DFT results

Formula, Space group, Case, experiment, Method, Remark, Result
Cl2 Pd1, #12, -, "Cl2 Pd1 (phase not stated): density = 4 g/cm³ (291 K), cohesive energy = 2.83 eV per atom (heats of formation)", r2SCAN+rVV10, -, crystallographic density Dx 4.31 g/cm3; cohesion energy 3.03 eV/atom
CuAu-I ordered InGaAs2, -, -, "Ga0.5In0.5As (alloy, F-43m): band gap = 0.75 eV", HSE06, -, calculated smallest valence-to-conduction band separation at the same k-point 0.71 eV
Ag1 Mn1 Te2, #122, -, -, r2SCAN, -, mean atomic volume 30.8 A^3/atom
Cd1 Na2 Se2, #122, element: Na, -, "PET-MAD, harmonic (on a structure that the potential relaxed and DFT didn't)", -, "wavenumber of the lowest-lying q = 0 optical phonon computed with an ML potential (negative for an unstable mode) -46 cm⁻¹; MLIP highest zone-center phonon frequency without the non-analytical correction 201 cm⁻¹; MLIP-predicted frequency of the softest cell-doubling mode (negative for an unstable mode) -54 cm⁻¹; largest imaginary phonon frequency from a machine-learning potential (given as negative, 0 if none) -54 cm⁻¹; MLIP maximum phonon frequency 221 cm⁻¹"
Ge1 Li8 Mg1, #88, NM calculation, -, PBE, -, E_f -0.15 eV/atom
Fe1 Mn1 O6 Sr1 Y1, #2, -, -, r2SCAN+U, -, crystallographic density Dx 5.67 g/cm3; signed distance to the hull of all other phases (positive above) 12 meV/atom
Fe1 Ni1 Zr4, #97, -, -, PBE, -, mean atomic volume 18.6 A^3/atom
As4 Be1 Si2 Zn1, #121, -, -, r2SCAN, -, crystallographic density Dx 4.45 g/cm3; signed distance to the hull of all other phases (positive above) 27 meV/atom; cohesion energy 3.52 eV/atom
Cd1 Mg1 Sn1, #216, -, -, r2SCAN, -, mean atomic volume 25.2 A^3/atom
Hf1 Ir2 Sb1 Sn2(0001) surface, #160, -, -, r2SCAN, -, E_surf 0.61 J m⁻²
CrWCl6, R-3, -, -, r2SCAN+U, -, E_f -1.14 eV/atom
F8 Pb1 Sn1, #15, -, -, r2SCAN+rVV10, -, mean atomic volume 12.7 A^3/atom
CdTe, P-3m1, -, "CdTe (F-43m): cohesive energy = 2.15 eV per atom; CdTe (cubic, F-43m): density = 5.86 g/cm³", r2SCAN+rVV10, -, crystallographic density Dx 5.93 g/cm3; signed distance to the hull of all other phases (positive above) 89 meV/atom; cohesion energy 2.34 eV/atom
Be2 Ca1 P2, #164, -, -, LAK, -, E_f -0.81 eV/atom
MoRuB4, Pmmn, -, -, r2SCAN, -, crystallographic density Dx 7.28 g/cm3; signed distance to the hull of all other phases (positive above) 18 meV/atom; cohesion energy 6.48 eV/atom; Fermi-level density of states 0.19 per eV per atom
Gd1 Ge2 Ir1, #71, -, -, r2SCAN, -, crystallographic density Dx 10.71 g/cm3; cohesion energy 5.57 eV/atom; Fermi-level density of states 0.31 per eV per atom
Ge1 Hg2 Te4, #121, -, -, PBE, -, magnetization M 0.00 μB per atom
C1 Na1 O3 Rb1, #194, -, -, r2SCAN, -, E_f -1.88 eV/atom
Cl5 K1 Mn1 Rb1, #129, -, -, r2SCAN+U, -, mean atomic volume 29.1 A^3/atom
Br3 Cl1 Hg2, #26, -, -, r2SCAN+rVV10, -, calculated smallest valence-to-conduction band separation at the same k-point 2.74 eV
Au1 In1 Pd1 Zr1, #216, -, -, r2SCAN, -, compression modulus 146 GPa
H4 Ni1 Sr2, #164, -, -, r2SCAN, -, ε_elec from r2SCAN 13.76
As1 La1 N1 Ni1, #129, -, -, r2SCAN, the magnetic order is undecided, magnetization M 0.12 μB per atom
Fe4BP, P4/mcc, -, -, r2SCAN, -, magnetization M 1.60 μB per atom